1. tin sesquioxide (space group P21/c), temperature: 300, grain: 20: Boltzmann equation in r2SCAN+rVV10 average κ_L at 300 K (BTE, r2SCAN) 9.02 W m-1 K-1, lattice thermal conductivity along the least conductive direction at 300 K (BTE, r2SCAN) 3.04 W m-1 K-1, lattice thermal conductivity anisotropy ratio κ_max/κ_min at 300 K (BTE, r2SCAN) 4.50, average relative linewidth ⟨Γ/ω⟩ at 300 K from the r2SCAN phonon Boltzmann equation 1.00 %, r2SCAN BTE coherent share of κ_lat at 300 K 2.00 %, isotropically averaged lattice contribution to the thermal conductivity for a crystallite size of 20 nm at 300 K (DFT, r2SCAN) 2.54 W m-1 K-1
2. KCa2LaF8 (space group P4/mmm): DFT-HSE06 computed band gap 8.90 eV
3. CuGa3As2Se2 (space group P-4m2): DFT-HSE06 a-axis lattice thermal conductivity at 300 K (BTE, HSE06) 11.48 W m-1 K-1, lattice contribution to the thermal conductivity along b at 300 K (Boltzmann transport, HSE06 hybrid functional) 11.48 W m-1 K-1, c-axis lattice thermal conductivity at 300 K from the Boltzmann transport equation with HSE06 6.10 W m-1 K-1, mean free path above which phonons carry half of the heat at 300 K (Boltzmann transport, HSE06) 145.4 nm, κ_L,avg (300 K, isotopically pure, BTE, HSE06) 9.81 W m-1 K-1, four-phonon scattering fraction for heat-carrying phonons at 300 K (BTE, HSE06) 13.0 %
4. SrNi2Ge (space group P63/mmc), anion: Ge: r2SCAN+rVV10 reaction energy for hydrolysis to GeH4 -1.88 eV per H₂O
5. W2C (space group P-31m): the Boltzmann equation for a metal (on r2SCAN's electron-phonon coupling, with PBEsol's spin-orbit correction) r2SCAN electron mean free path at 300 K, including any spin-orbit correction 2.0 nm, phonon contribution to the electrical resistivity at 300 K at the r2SCAN level, with any spin-orbit coupling (SOC) correction included 60.71 uOhm cm, electrical resistivity of a square nanowire 8 nm wide at 300 K (r2SCAN, with any SOC correction) 67.8 uOhm cm, Drude relaxation time at 300 K (r2SCAN, with any spin-orbit correction) 4.0 fs, r2SCAN electrical resistivity anisotropy ratio (max/min, including any SOC correction) 1.11, minimum over directions of the phonon-limited resistivity ρ at 300 K (r2SCAN, with SOC correction if any) 56.72 uOhm cm
6. (011) HoCd3Pb surface (space group Imma): DFT-r2SCAN E_surf 0.65 J m-2
7. strontium yttrium oxide (space group Pnma), temperature: 600: DFT-HSE06 lattice thermal conductivity along the most conductive direction at 600 K from the Boltzmann transport equation with HSE06 3.25 W m-1 K-1, κ_L,avg (600 K, isotopically pure, BTE, HSE06) 2.14 W m-1 K-1, four-phonon scattering fraction for heat-carrying phonons at 600 K (BTE, HSE06) 21.0 %, mean free path above which phonons carry half of the heat at 600 K (Boltzmann transport, HSE06) 6.4 nm, a-axis lattice thermal conductivity at 600 K (BTE, HSE06) 1.63 W m-1 K-1, lattice contribution to the thermal conductivity along b at 600 K (Boltzmann transport, HSE06 hybrid functional) 3.25 W m-1 K-1
8. Ruddlesden–Popper Sr3V2O7: r2SCAN+U (remark: the magnetic order is undecided) net spin moment 0.00 μB/atom